First-principles data

r²SCAN gives NaYCr2O8 [I-4m2] a C11 of 158 GPa, a C12 of 27.7 GPa, a C13 of 51.3 GPa, a C33 of 219 GPa, a C44 of 33.8 GPa and a C66 of 9.4 GPa.